First-principles data

compound & space group & functional & result \\
\hline
cubic AuCu$_4$Dy & F$\bar{4}$3m & DFT (r2SCAN) & electrons per atom (filled shells, Dy 5d) 2.6; band centre from the Fermi level (filled shells, Dy 5d) -2.95 eV; electrons per atom (filled shells, Cu 3d) 9.7; band centre from the Fermi level (filled shells, Cu 3d) -3.07 eV; electrons per atom (filled shells, Au 5d) 9.6; band centre from the Fermi level (filled shells, Au 5d) -4.86 eV \\
trigonal Sn$_2$FeSr$_3$O$_9$ & P$\bar{3}$m1 & r2SCAN+U & electrons per atom (filled shells, Fe 3d) 5.6; band centre from the Fermi level (filled shells, Fe 3d) -5.92 eV; electrons per atom (filled shells, Sn 5s) 0.6; band centre from the Fermi level (filled shells, Sn 5s) -7.29 eV; electrons per atom (filled shells, Sn 5p) 0.9; band centre from the Fermi level (filled shells, Sn 5p) -4.46 eV \\
HgGaAlSe2S2 & C2 & r2SCAN+rVV10 & electrons per atom (filled shells, Se 4p) 4.6; band centre from the valence band top (filled shells, Se 4p) -2.04 eV; electrons per atom (filled shells, S 3p) 4.7; band centre from the valence band top (filled shells, S 3p) -2.42 eV \\
monoclinic NiTa$_2$Te$_7$ & C2/m & r2SCAN+rVV10 & electrons per atom (filled shells, Ni 3d) 8.8; band centre from the Fermi level (filled shells, Ni 3d) -2.49 eV; electrons per atom (filled shells, Ta 5d) 4.1; band centre from the Fermi level (filled shells, Ta 5d) -3.02 eV; electrons per atom (filled shells, Te 5s) 1.8; band centre from the Fermi level (filled shells, Te 5s) -11.66 eV \\